DFT results

We ran r²SCAN+rVV10 on HfCp(NMe2)3 adsorbed on fluorinated anatase TiO2(101), with 5.2 terminal F and 5.2 bridging F per nm² (molecular adsorption, coverage 0.86 nm⁻²) (remark: not checked against measurements; the gap nearly closes, so it's sensitive to the cell and method) and found that its adsorption energy E_ads (negative = exothermic) is -1.71 eV. We ran ωB97M-V/SMD//B3LYP-D4 on the intermediate in the aqueous cleavage of the Si-C bond of SiF3-C2H5 (a cluster model of a low-k film, as made or after a plasma) by F⁻ (3 further explicit waters, etchant at 1 mol/L, associative path; at this point: adduct) and found that its Si-C Wiberg bond order (bond to the leaving group) is 0.71, its central Si atomic charge (IAO) is 1.89 e, its IAO atomic charge on the departing C atom is -0.72 e and its WBI(Si–O, new bond) is 0.30. When SiH3CH3* dissociation to SiH2CH3* + H* on the (111) face of Si-terminated CoSi2 carrying 3.4 acetylacetonate per nm² (1.49 nm² cell, acac: acetylacetonate) is calculated with r²SCAN+rVV10//rev-vdW-DF2 (remark: the same calculation in rev-vdW-DF2 missed its lab check on clean surfaces' barriers; the surface itself rearranges; the layer has a lower arrangement that the search missed), the barrier height from the adsorbed reactant to the transition state is 1.37 eV. We ran PBEsol ΔSCF on HSE06 geometries on an O atom (bonded to 2 Si at 1.60 Å with an angle of 157°; 3.0 Å into the amorphous SiO2 from the SiO2/HfO2 interface nearest the channel's upper face) in a stack of HfO2/SiO2 on Si0.5Ge0.5(001) strained to Si (remark: atoms' shifts narrowly missed their lab check; one small model of the interface; the alloy is an ordered stand-in) and found that its ΔE_B(O 1s) relative to the average inside the amorphous SiO2 on the upper channel face is -0.06 eV, its O 1s core-level shift in the initial-state approximation, relative to the average for atoms inside the amorphous SiO2 covering the top face of the channel is -0.18 eV and its O 1s CLS, final-state part (ref. mean line inside a-SiO2 on top channel face) is 0.12 eV. We ran rev-vdW-DF2 on the band of the O-H stretch of hydrogen-bonded OH bonded to Si (one mode per cell) at the reacting site after the step O-HfI3* + NH3 → O-HfI2(NH2)* + HI (earlier: HfI4 binds at O-H and loses I as HI) on α-cristobalite SiO2(101) with a single-silanol density of 4.9 nm⁻² (simulation cell of 1.6 nm²) (remark: not checked against measurements; the product may have lower forms) and found that its infrared intensity I_⊥ (per cell, field perpendicular to the surface plane) is 330 km/mol. When rhodium at the germanium position (Rh_Ge) in Ge4Se3S (space group P-1) (ordered alloy, 2i site coordinated by 1 S and 2 Se, mean distance 2.53 Å) is calculated with DFT-HSE06 (remark: a charge may not be stable), the lowest stable charge state q is -3 e. We ran RPBE on r²SCAN geometries on In on Ta's site in amorphous TaC (mean over sites) (remark: not checked against measurements; a learned potential made the glass; some hops differ from the host atom's; only 1 site gave a value; sites were chosen for an easy hop of the host's atom) and found that its difference in vacancy-mediated diffusion activation energy from Ta self-diffusion, taken as barrier difference less vacancy binding energy is -0.61 eV. When solid Mn(C2H12B2N)2 (C2H12B2N has SMILES [BH3-][N+]([BH3-])(C)C) (molecular crystal, space group I-42d, 4 formula units per primitive cell) is calculated with PBE0-D4//rev-vdW-DF2 (remark: the same calculation in rev-vdW-DF2 missed its lab check on differences between like compounds), the static sublimation energy without vibrational contributions is 87.4 kJ/mol, the enthalpy of sublimation at 298 K is 83.3 kJ/mol and the change in D4 dispersion energy on sublimation (static, gas minus crystal) is 88.1 kJ/mol. We ran DD-r²SCAN on B on Si's site next to C on N's site in β-Si3N4 (space group P63/m) (on the N site with 3 Si neighbours at a mean 1.73 Å, net spin 0 μB at charge +2 and 1 μB at charge +1) and found that its ΔQ (+2/+1) is 3.84 amu^½ Å and its max. atomic displacement, +2/+1 is 0.57 Å. When a carbon–lanthanum defect pair (C_Al–La_Al) in sapphire (aluminium oxide) (charge 0, spin 1/2, about C1 symmetry, nucleus: O with 1 C at 1.34 Å and 2 Al at 1.90 to 2.05 Å, 1.34 Å from the atom with the most spin) is calculated with r²SCAN on HSE06 geometries, the ¹⁷O quadrupole coupling constant is -8.03 MHz and the ∫(ρ↑ − ρ↓) dV over the atom's Voronoi cell is 0.066 electrons. When a hydrogen–hydrogen defect pair (H_i–H_i) in zircon (ZrSiO4) (charge +1, spin 1/2, about C1 symmetry, nucleus: O with 1 H at 0.99 Å, 1 Si at 1.69 Å and 2 Zr at 2.30 to 2.59 Å, 2.3 Å from the atom with the most spin) is calculated with r²SCAN on HSE06 geometries (remark: this charge is never the stable one), the ¹⁷O quadrupole coupling constant is -5.77 MHz and the ∫(ρ↑ − ρ↓) dV over the atom's Voronoi cell is 0.031 electrons. When initially bare W(110), after adsorbing 3.5 N per nm² (0.85 nm² cell) is calculated with rev-vdW-DF2//r²SCAN+rVV10 (remark: r2SCAN+rVV10 missed its lab check on level shifts), the surface work function is 5.23 eV and the work function change relative to the unmodified surface is 0.23 eV. We ran HISS on Si on Ga's site with added H near the interface of pseudomorphic Al0.25Ga0.75N on GaN(0001) (d = 3.6 Å into GaN, interface 1: Ga-polar GaN(0001)/Al0.25Ga0.75N) (remark: one site in one model; a metastable level in HSE06; the passivant doesn't stay bonded at the defect; the same calculation in HSE06 missed its lab check) and found that its (+2/+1) charge transition level above the VBM of GaN is 4.03 eV and its (+1/0) charge transition level above the VBM of GaN is 1.66 eV. When an O atom (bonded to 2 Ga and 1 Zn; 3.11 Å from the defect) at an O vacancy holding one H (charge +1; as H on metal; the missing O was bonded to 1 In and 2 Ga; nearest metals Ga at 1.7 Å, In at 2.7 Å, Ga at 2.9 Å, Ga at 3.0 Å and Zn at 3.1 Å) in a-In–Ga–Zn–O with cation ratio In:Ga:Zn = 1:2:1 is calculated with HSE06 on r²SCAN geometries (remark: such values missed their lab check; a learned potential made the glass), the ¹⁷O QCC (C_Q) is -4.99 MHz. When W at the coincidence interface of Cu(111) with Ti(0001) (one solute atom per 0.66 nm², matched at 4:3 surface cells, rotated by 30°, Ti strained by -0.6% and -0.6%) is calculated with DFT-PBEsol (remark: not checked against measurements; an idealized interface, with no sites tried inside the Ti), the impurity segregation energy from substitutional solution in bulk copper, energetically most favourable site (negative if bound) is -0.79 eV. When the reaction IrF6* → IrF5* + F* on Ir(111) precovered with 7.8 O per nm² (1.03 nm² cell) is calculated with RPBE//rev-vdW-DF2, the barrier height from the adsorbed reactant to the transition state is 1.44 eV, the transition-state energy relative to the gas-phase reactant is 1.17 eV and the ΔE_a,app (covered − clean), with gas-phase reference states is 1.91 eV. When the reaction Rh(CH2CHCHCH2)(Cp)* → Rh(CH2CHCCH2)(Cp)* + H* on Rh(111) precovered with 12.7 H per nm² (1.57 nm² cell) is calculated with rev-vdW-DF2 (remark: this method missed its lab check on clean surfaces' barriers; an adsorbate's ring lies on the surface, and has nearly left its metal; an adsorbed state may be short-lived; the barrier may be too high, as the path starts above the reactants' lowest state), the barrier height from the adsorbed reactant to the transition state is 1.62 eV. When the N primary knock-on atom (PKA) in disilicon dinitride oxide (sinoite structure, c < b < a, PKA bonded to 3 Si, 200-atom supercell, 0 K, recoil along [-0.36 -1 0.1], 69° from the direction to a bonded neighbor, impact parameter 0.2 Å with the O atom 4.1 Å ahead, single trajectory, PKA energy 17.2 eV) is calculated with r²SCAN molecular dynamics, the ΔE_pot at 294.16 fs (relative to the pristine crystal) is 12.16 eV. We ran r²SCAN+rVV10 on a freestanding (101)-oriented tetragonal HfO2 (P42/nmc) thin film with a thickness of 6 cation layers (indexed on a 3.6 × 3.6 × 5.2 Å cell, with 2 H2O taken up on each face, doped with 2 N for O and 1 O vacancy per 45 Å² cell, dopants in the second cation layer at the face with the lower vacuum level before doping) (remark: not checked against measurements; includes the doped film's leaving its phase; sensitive to the arrangement of H) and found that its mean bond-vector displacement upon doping in cation plane 1, counted from the undoped film's higher-vacuum-level face is 0.09 Å, its mean bond-vector displacement upon doping in cation plane 2, counted from the undoped film's higher-vacuum-level face is 0.23 Å, its mean bond-vector displacement upon doping in cation plane 3, counted from the undoped film's higher-vacuum-level face is 0.42 Å, its mean bond-vector displacement upon doping in cation plane 4, counted from the undoped film's higher-vacuum-level face is 0.57 Å, its mean bond-vector displacement upon doping in cation plane 5, counted from the undoped film's higher-vacuum-level face is 0.51 Å and its mean bond-vector displacement upon doping in cation plane 6, counted from the undoped film's higher-vacuum-level face is 0.12 Å. We ran RPBE + transition-state theory with a kT/h prefactor on an unsaturated bond on a Ge atom bonded to three other Ge atoms, close to the interface of GeO2 on Ge(111) (0.9 Å into the Ge from interface 2, total charge 0, reaction: Ge• + H2 → Ge-H + H) (remark: one path at one site in one model; the released atom ends up bonded, not free; not checked against measurements) and found that its log₁₀ of the forward reaction rate (s⁻¹) including zero-point energy at 125 °C is -5.3, its log₁₀ of the forward reaction rate (s⁻¹) including zero-point energy at 400 °C is 2.4, its log10 of the backward rate constant in s⁻¹, including ZPE correction, at 125 °C is 4.5 and its log10 of the backward rate constant in s⁻¹, including ZPE correction, at 400 °C is 8.2. When a gallium–magnesium defect pair (Ga_As–Mg_Ga) in gallium monoarsenide (charge +3, atom: As with 4 Ga at 2.49 to 2.53 Å and 1 Mg at 2.74 Å, 2.7 Å from the defect) is calculated with PBEsol ΔSCF on r²SCAN geometries (remark: such values missed their lab check; one k-point can split like atoms by about 0.3 eV), the ΔE_B(As 3d) relative to the perfect crystal is 0.73 eV. When an O atom (bonded to 2 In and 1 Ga at 1.85 to 2.11 Å) in amorphous In-Ga oxide (In:Ga = 2:1) (defect-free, quenched sample 6) is calculated with HSE06 on r²SCAN geometries (remark: such values missed their lab check; a learned potential made the glass), the ¹⁷O QCC (C_Q) is 5.63 MHz. When a freestanding (011)-oriented antipolar Pbca ZrO2 thin film with a thickness of 8 cation layers (6 adsorbed H2O per face per 74 Å² surface unit cell, indices based on a 10.1 × 5.3 × 5.1 Å unit cell) is calculated with one-shot HSE06 on r²SCAN+rVV10 orbitals and geometries (remark: the same calculation in r2SCAN+rVV10 missed its lab check), the specific surface energy (mean of both faces, relative to the crystal and free H2O at 0 K) is -0.1 J/m². When an O atom (bonded to 1 In, 1 Ga and 1 Zn; 2.44 Å from the defect) at an O vacancy holding one H (charge -1; as H on metal; the missing O was bonded to 1 In, 1 Ga and 2 Zn; nearest metals Zn at 1.3 Å, Ga at 1.9 Å, Zn at 1.9 Å, In at 2.6 Å and Ga at 3.2 Å) in amorphous InGaZnO4 quenched at 3 K/ps is calculated with DFT-r2SCAN (remark: such values missed their lab check; a learned potential made the glass; it may ionize in a larger cell; metals trap two of the electrons, and in HSE06 such forms are almost never as stable as charge +1), the ¹⁷O QCC (C_Q) is 4.18 MHz and the quadrupolar asymmetry parameter η_Q is 0.73.